Relaxed structures from a DFT study of interstitial O near the interface of HfO2/SiO2 on Si(110)

They can include metastable forms and reference structures, such as a clean host or a free molecule. Learned potentials proposed many of the starting structures, and made any amorphous part.

A periodic cell (H8Hf68O261Si244), relaxed in HSE06:
581
Lattice="10.8885 11.549 0 -10.8885 11.549 0 -0.6497 0.8591 35.8661" pbc="T T T"
Si 2.394 5.859 0.185
Si 2.395 17.407 0.19
Si -2.874 6.003 0.296
Si 1.17 7.912 0.328
Si -4.182 7.978 0.273
Si 6.709 7.978 0.276
Si -8.347 9.864 0.258
Si 2.543 9.863 0.254
Si -2.991 10.041 0.345
Si -2.872 17.551 0.298
Si 1.171 19.461 0.334
Si 7.898 10.041 0.35
Si -4.128 15.514 0.366
Si 6.761 15.515 0.366
Si -4.392 11.933 0.533
Si 6.496 11.934 0.536
Si -2.784 13.6 0.528
Si 8.104 13.601 0.531
Si -8.303 13.689 0.477
Si 2.586 13.688 0.479
Si 1.106 3.945 0.55
Si -9.656 11.776 0.573
Si 1.232 11.776 0.568
Si 1.107 15.493 0.555
Si 3.922 5.967 2.088
Si 3.922 17.515 2.093
Si -5.589 7.911 2.192
Si 5.301 7.911 2.194
Si -7.006 9.802 2.232
Si 3.884 9.802 2.229
Si -1.556 5.985 2.285
Si -0.173 7.922 2.29
Si -1.564 9.858 2.272
Si -5.542 15.621 2.282
Si 5.347 15.62 2.283
Si -1.555 17.532 2.287
Si -0.173 19.47 2.296
Si -1.564 21.407 2.28
Si -1.453 2.101 2.432
Si -5.714 11.758 2.407
Si 5.176 11.757 2.412
Si -6.962 13.731 2.385
Si -1.453 13.65 2.429
Si 3.928 13.73 2.387
Si -0.125 0.174 2.463
Si -0.2 4.061 2.453
Si -0.125 11.723 2.457
Si -0.198 15.608 2.458
Si 2.585 5.993 4.114
Si 2.585 17.54 4.12
Si -2.889 6.002 4.215
Si -4.279 7.899 4.167
Si 1.184 7.897 4.211
Si 6.612 7.897 4.17
Si -8.327 9.799 4.205
Si -2.902 9.814 4.21
Si 2.563 9.799 4.201
Si 7.988 9.812 4.22
Si -4.256 11.739 4.245
Si -4.235 15.625 4.231
Si 6.655 15.625 4.232
Si -2.887 17.549 4.217
Si 1.185 19.446 4.218
Si 1.201 4.095 4.309
Si -9.648 11.738 4.318
Si 1.243 11.738 4.309
Si 6.634 11.737 4.253
Si -8.355 13.712 4.27
Si -2.912 13.673 4.262
Si 2.537 13.71 4.274
Si 7.976 13.671 4.264
Si 1.203 15.642 4.315
Si -1.536 5.995 6.139
Si 3.908 5.985 6.09
Si -5.619 7.897 6.099
Si -0.156 7.901 6.147
Si 5.275 7.897 6.104
Si -6.964 9.819 6.134
Si -1.537 9.817 6.139
Si 3.931 9.819 6.128
Si -5.62 11.754 6.146
Si -5.614 15.616 6.133
Si 5.279 15.616 6.136
Si -1.53 17.543 6.14
Si 3.908 17.532 6.097
Si -1.531 2.131 6.181
Si -0.18 4.07 6.214
Si -0.175 11.748 6.159
Si 10.711 11.745 6.171
Si 5.276 11.752 6.16
Si -6.967 13.689 6.156
Si -1.529 13.683 6.179
Si 3.93 13.689 6.16
Si -0.171 15.62 6.225
Si -0.153 19.448 6.156
Si -1.537 21.362 6.154
Si -2.911 5.992 8.038
Si 2.558 5.965 8.047
Si -4.289 7.898 8.027
Si 6.603 7.897 8.037
Si -9.686 11.744 8.05
Si 1.22 11.752 8.026
Si -4.252 15.616 8.049
Si -2.903 17.544 8.037
Si 1.194 4.052 8.127
Si 1.223 7.913 8.054
Si -8.319 9.83 8.071
Si -2.925 9.818 8.053
Si 2.579 9.834 8.062
Si 7.976 9.815 8.08
Si -4.268 11.76 8.061
Si 6.631 11.756 8.079
Si -8.333 13.682 8.07
Si -2.9 13.688 8.102
Si 2.571 13.685 8.076
Si 7.995 13.683 8.11
Si 1.204 15.604 8.145
Si 6.634 15.605 8.059
Si 2.571 17.519 8.066
Si 1.221 19.457 8.068
Si -1.483 6.008 9.894
Si -5.655 7.897 9.946
Si 5.207 7.876 9.937
Si -0.206 11.742 9.856
Si -1.486 17.552 9.903
Si -0.201 23.283 9.908
Si -1.492 2.131 10.02
Si 3.885 5.928 10.007
Si -0.151 7.93 9.952
Si -6.996 9.834 10.035
Si -1.547 9.828 9.959
Si 3.908 9.841 10.025
Si -5.637 11.762 9.969
Si 5.282 11.759 10.004
Si -6.984 13.715 9.994
Si -1.498 13.683 10.009
Si 3.898 13.688 10.021
Si -5.581 15.597 9.984
Si 5.303 15.585 9.997
Si 3.912 17.485 10.024
Si -0.146 19.467 9.976
Si -1.552 21.358 10.008
Si -0.175 4.081 10.055
Si -0.171 15.628 10.072
Si -9.701 11.795 11.744
Si 1.106 11.751 11.737
Si -2.811 6.01 11.781
Si 6.622 7.833 11.781
Si -4.195 7.887 11.764
Si -4.233 11.776 11.836
Si 2.367 13.725 11.839
Si -8.482 13.78 11.822
Si -4.05 15.571 11.793
Si 6.848 15.578 11.792
Si -2.825 17.541 11.783
Si 1.233 7.888 11.853
Si 7.955 9.741 11.933
Si -2.869 9.835 11.915
Si 2.497 9.866 11.939
Si 6.683 11.761 11.894
Si 1.238 19.413 11.882
Si 2.515 5.95 11.959
Si -8.379 9.853 11.982
Si -2.796 13.609 11.971
Si 8.109 13.624 11.989
Si 2.547 17.492 11.978
Si 1.004 4.095 12.107
Si 1.028 15.62 12.121
Si -5.523 15.672 13.525
Si 5.368 15.656 13.515
Si -5.74 11.991 13.593
Si 5.142 11.987 13.62
Si -7.044 13.907 13.599
Si 3.833 13.899 13.586
Si -5.504 8.008 13.668
Si 5.286 8.002 13.678
Si -6.783 9.924 13.735
Si 4.043 9.947 13.725
Si -0.143 11.722 13.685
Si -10.855 12.083 13.711
Si 4.019 5.998 13.78
Si -1.628 6.09 13.784
Si -0.084 7.839 13.757
Si -1.415 9.72 13.812
Si -1.624 17.463 13.776
Si 4.07 17.559 13.79
Si -0.055 19.2 13.796
Si -1.575 20.928 13.857
Si -1.666 2.072 14.12
Si -0.466 4.121 14.136
Si -1.685 13.43 14.099
Si -0.453 15.493 14.135
O -0.915 22.379 14.094
O 1.209 11.861 14.669
O -9.545 12.116 14.725
H -5.007 12.238 14.836
H -2.612 6.29 14.883
H 5.798 12.218 14.912
H -2.604 17.685 14.874
O -4.54 8.333 14.956
O 6.157 8.315 15.03
O -7.578 14.34 15.129
O 3.287 14.342 15.11
O 0.808 7.836 15.169
O -2.153 9.357 15.247
O 5.632 15.507 15.181
O -5.257 15.553 15.193
O 0.86 19.215 15.196
O 3.472 5.476 15.275
O 3.759 9.762 15.346
O 3.514 17.031 15.281
O -2.26 20.495 15.277
O -7.022 9.697 15.359
O -2.654 13.01 15.391
O 8.298 13.068 15.4
O 0.272 4.312 15.625
O 0.216 15.758 15.647
Si -6.782 15.603 15.839
Si 4.109 15.585 15.83
Si -3.618 9.231 15.924
Si 7.176 9.153 15.948
O 6.972 10.767 16.003
O -4.057 10.786 16.118
Si -9.556 11.537 16.224
Si 1.212 11.549 16.242
O 0.61 21.65 16.156
O 0.386 10.167 16.388
Si 0.992 20.13 16.514
Si 0.884 8.638 16.558
Si -3.28 12.128 16.624
Si 7.678 12.118 16.589
Si -7.412 9.883 16.894
Si 3.39 9.927 16.889
O -8.129 11.337 16.942
O 2.642 11.364 16.956
O 0.468 12.722 16.998
O -10.395 12.525 17.13
Si -0.105 4.513 17.171
O 2.376 8.688 17.181
Si -0.155 16.05 17.181
O 2.47 20.179 17.176
O -3.677 8.483 17.338
O -1.505 16.94 17.341
O -1.474 5.368 17.357
O 7.041 8.52 17.404
O -6.842 15.492 17.428
O 4.051 15.465 17.417
O 6.567 12.911 17.501
O -4.351 12.972 17.524
O -2.108 11.646 17.634
O 8.817 11.624 17.631
O -0.081 8.024 17.67
O -0.036 19.685 17.653
O -0.419 3.137 17.945
O 1.073 5.256 17.995
O -0.487 14.73 18.044
O 1.036 16.816 17.966
O -6.333 9.889 18.101
O 4.482 9.93 18.079
Si 0.491 1.908 18.414
Si 0.46 13.488 18.396
O -3.829 5.877 18.63
Si -2.242 5.739 18.705
Si -2.245 17.333 18.7
O -3.835 17.46 18.657
O -8.94 13.849 19.008
O 1.92 13.867 18.998
Si 6.525 13.336 19.076
Si -4.365 13.357 19.106
O -1.889 18.912 19.116
O -1.905 7.312 19.169
Hf -4.025 7.928 19.165
Si -0.414 8 19.229
Hf -4.039 19.502 19.235
Si -0.39 19.589 19.201
O -3.57 14.718 19.343
O 7.294 14.714 19.304
Hf -7.23 15.266 19.342
Hf 3.653 15.259 19.331
Hf -1.772 11.13 19.487
Hf 9.14 11.153 19.498
Si 1.252 5.547 19.599
Si 4.226 9.493 19.639
O -0.113 12.562 19.631
Si 1.245 17.106 19.569
O -0.127 1.074 19.693
O -6.1 7.9 19.674
O 4.76 7.914 19.671
Si -6.65 9.474 19.657
O -5.872 13.616 19.745
O 5.017 13.59 19.722
O 2.834 5.575 19.845
O 2.83 17.111 19.796
O -3.176 9.619 19.875
O 7.76 9.633 19.898
O 0.602 18.56 19.939
O 0.591 6.989 19.975
O -0.517 9.438 19.96
O -3.626 12.162 19.964
O 7.287 12.172 19.961
O -0.491 21.009 19.972
O -1.893 4.96 20.079
O -8.141 9.798 20.124
O 2.747 9.813 20.145
O -1.897 16.571 20.085
O 0.573 4.369 20.463
O 0.565 15.955 20.465
O -5.866 16.335 20.494
O 5.015 16.323 20.5
Hf -3.896 4.537 20.709
O -5.653 10.123 20.746
O 5.278 10.131 20.683
Hf -3.89 16.111 20.716
O -4.181 6.707 21.004
O -4.202 18.274 21.027
Hf -9.271 13.022 21.08
Hf 1.616 12.996 21.058
O -7.881 14.506 21.131
O 3.004 14.483 21.112
Hf 4.472 6.638 21.413
Hf 4.504 18.19 21.421
O -1.854 11.29 21.525
O 9.044 11.29 21.543
Hf -3.972 10.762 21.601
Hf 6.933 10.769 21.596
O -7.707 12.036 21.797
O 3.177 12.023 21.796
Hf -0.792 4.636 21.92
Hf -0.793 16.243 21.92
O 3.078 7.963 22.028
O -10.153 11.207 21.992
O 0.72 11.194 21.979
Hf 4.595 13.642 21.961
Hf -6.29 13.657 21.979
O 6.398 14.597 22.049
O 3.107 19.518 22.026
O -1.34 7.459 22.095
Hf -8.392 10.001 22.134
O -4.496 14.62 22.058
O -1.352 18.987 22.099
Hf -0.897 9.441 22.234
Hf 2.479 9.991 22.151
Hf -0.895 20.973 22.227
O -2.805 5.02 22.507
O -2.82 16.584 22.519
O -3.094 9.21 22.595
O -5.225 12.011 22.626
O 5.659 11.998 22.62
O -3.097 20.757 22.599
O -1.446 2.864 22.7
O -1.431 14.456 22.699
O 1.013 2.17 22.827
O 3.393 5.575 22.794
Hf -3.144 7.115 22.801
O 1.019 13.699 22.806
O 3.404 17.128 22.789
Hf -3.164 18.672 22.825
O 0.954 20.329 22.926
O 0.508 5.546 22.981
O 0.942 8.781 22.955
O 0.529 17.111 22.987
O -5.271 7.393 23.098
O 5.597 7.395 23.107
Hf -0.753 12.441 23.229
Hf 10.144 12.418 23.238
Hf 1.794 18.533 23.449
Hf 1.773 6.971 23.453
O -7.128 14.442 23.721
O 3.762 14.436 23.704
Hf 7.575 14.437 23.749
Hf -3.308 14.47 23.748
O -7.1 10.018 23.759
O 3.781 10.014 23.761
O -1.097 10.508 23.891
O -2.655 12.547 23.869
O 8.233 12.509 23.887
O -1.086 22.03 23.891
O 5.98 16.222 24.445
O -4.91 16.235 24.458
Hf -6.875 16.39 24.532
Hf 4.016 16.38 24.522
Hf -6.003 8.489 24.614
Hf 4.873 8.485 24.625
O -4.605 10.126 24.628
O 6.276 10.117 24.632
Hf -5.921 11.679 24.574
Hf 4.964 11.67 24.57
O -2.552 6.699 24.744
Hf -8.976 13.846 24.738
Hf 1.912 13.843 24.724
O 3.327 7.104 24.834
O -4.832 13.419 24.805
O 6.052 13.408 24.801
O -2.556 18.262 24.759
O 3.342 18.659 24.832
O -10.685 12.694 25.009
O 0.196 12.711 25
O 3.128 12.325 25.249
O 2.091 4.277 25.268
O -7.757 12.326 25.257
O 2.094 15.822 25.26
O 0.687 6.793 25.36
Hf -2.614 10.529 25.409
Hf 8.276 10.531 25.405
O 0.696 18.353 25.362
O -2.941 3.506 25.644
O -2.94 15.07 25.653
Hf -3.742 5.434 26.007
O -5.019 7.079 25.994
O -1.214 9.182 25.978
Hf -3.743 16.992 26.024
O -5.029 18.632 26.005
O -1.207 20.739 25.993
Hf -1.094 7.311 26.113
Hf -1.086 18.868 26.121
O -1.987 12.016 26.462
O 8.904 12.011 26.47
O -6.38 9.222 26.586
O 4.497 9.224 26.597
O -5.644 11.801 26.635
O 5.24 11.8 26.631
O 3.9 16.954 26.647
O 3.895 5.41 26.657
Hf -4.445 13.892 26.746
Hf 6.441 13.884 26.744
Hf 1.756 5.674 26.805
Hf 1.761 17.221 26.797
O -9.285 13.601 26.886
O 1.603 13.601 26.878
Hf -10.982 12.069 27.05
Hf -0.094 12.077 27.043
O -3.527 9.861 27.084
O 7.356 9.863 27.077
O -6.477 14.11 27.212
O 4.41 14.107 27.208
O -2.306 6.123 27.323
O -2.302 17.681 27.332
O -9.15 10.833 27.375
O 1.731 10.834 27.369
Hf -7.638 12.35 27.411
Hf 3.247 12.348 27.406
O -4.656 15.819 27.418
O 6.235 15.812 27.407
Hf -6.43 7.332 27.452
Hf 4.453 7.335 27.465
O 0.146 4.677 27.575
O 2.44 7.539 27.609
O 0.15 16.231 27.573
O 2.446 19.086 27.605
Hf -5.181 10.206 27.912
Hf 5.707 10.206 27.913
O -0.134 7.42 27.98
O -0.128 18.972 27.987
Hf 1.114 9.039 28.271
Hf 1.123 20.587 28.274
Hf -6.489 15.734 28.431
Hf 4.404 15.733 28.425
O -0.421 1.761 28.479
O 2.46 4.554 28.475
O -0.494 10.462 28.482
O -4.051 13.159 28.507
O 6.834 13.157 28.507
O -0.422 13.315 28.473
O 2.465 16.102 28.468
O -0.487 22.006 28.49
Hf 1.038 3.049 28.702
Hf 1.04 14.6 28.696
O -5.558 8.503 28.932
O 5.338 8.504 28.938
Hf -1.121 5.675 28.982
O -6.603 11.435 29.014
O 4.281 11.434 29.01
Hf -1.115 17.228 28.986
O -5.988 17.613 29.035
O 4.908 17.612 29.024
O -8.256 13.382 29.267
O 2.63 13.381 29.262
O -2.635 4.623 29.733
O -2.831 11.291 29.691
O 8.06 11.291 29.688
O -2.629 16.175 29.733
Si -1.359 10.653 29.85
Si -1.359 22.199 29.853
Si -3.572 12.702 29.967
Si 7.315 12.699 29.967
O 0.19 4.34 30.137
O 1.744 8.96 30.074
O 0.197 15.89 30.136
O 1.75 20.507 30.078
O -6.209 14.844 30.328
O 4.678 14.841 30.325
O -1.627 9.187 30.371
O -1.636 20.734 30.373
O -1.165 6.747 30.644
Hf -5.529 7.228 30.631
Hf 5.36 7.229 30.639
Hf -6.785 12.688 30.59
Hf 4.101 12.686 30.585
O -2.555 13.746 30.632
O 8.33 13.744 30.633
O -1.161 18.296 30.651
O -0.451 11.505 30.871
O -4.86 12.457 30.901
O 6.025 12.452 30.898
O -0.452 23.048 30.879
O -3.667 7.586 31.017
O -3.666 19.129 31.029
Si -2.72 3.744 31.074
Si -2.716 15.294 31.074
Si -2.104 7.914 31.212
Si -2.104 19.461 31.218
O -6.896 8.393 31.387
O 3.987 8.394 31.384
Si 2.395 8.49 31.496
Si 2.401 20.039 31.5
O 0.428 2.323 31.656
Si 0.048 3.903 31.709
O 0.431 13.873 31.657
Si 0.053 15.453 31.708
Si -5.694 15.599 31.722
Si 5.191 15.598 31.72
O -6.046 17.147 31.709
O 4.841 17.146 31.7
O 1.788 7.05 31.916
O -4.098 15.452 31.882
O 6.787 15.45 31.883
O 1.793 18.6 31.922
O -1.502 4.085 32.111
O -7.592 11.785 32.133
O 3.294 11.783 32.128
Si -11.105 12.453 32.141
Si -0.216 12.455 32.138
O -1.498 15.635 32.11
O 1.098 4.669 32.665
O 1.995 9.521 32.659
O 1.1 16.219 32.666
O 2 21.071 32.662
O -1.913 8.319 32.766
O -6.459 14.668 32.831
O 4.427 14.669 32.831
O -1.909 19.87 32.77
O -1.602 12.66 32.939
O 9.287 12.66 32.944
Si -8.603 11.033 33.144
Si 2.283 11.031 33.14
O -10.021 11.794 33.122
O 0.865 11.792 33.118
Si 1.284 6.204 33.184
Si 1.286 17.753 33.188
O -0.183 6.625 33.679
O -0.18 18.175 33.684
Si -1.315 7.677 34.096
Si -1.312 19.226 34.1
O 2.267 6.418 34.476
Si -1.926 12.703 34.513
Si 8.962 12.702 34.517
Si -6.531 14.621 34.458
Si 4.357 14.621 34.459
O 2.269 17.966 34.482
O -8.143 10.936 34.708
O 2.745 10.935 34.703
O -2.47 6.888 34.902
H -5.731 8.805 34.947
O -2.716 11.338 34.907
O 8.173 11.337 34.912
O -2.741 14.043 34.935
O 8.147 14.043 34.938
O -8.072 14.628 34.942
O 2.817 14.63 34.943
O -2.468 18.435 34.904
O -0.635 8.832 35.005
H 5.16 8.805 34.95
O -5.851 13.253 35.013
O 5.036 13.254 35.016
O -5.77 15.967 34.965
O 5.119 15.968 34.965
O -0.635 20.379 35.012
O -0.512 1.251 35.25
O -0.511 12.8 35.243
H -0.487 4.628 35.279
H -0.488 16.177 35.285
